Compound	Symmetry	Theory	Calculated VBM–CBM gap [eV]
Au1 Cu1 P2 Sr2	P-6m2, hexagonal	HSE06 hybrid DFT	0.06
Al1 Au5 Ca1	I-4m2, tetragonal	HSE06 hybrid DFT	0.00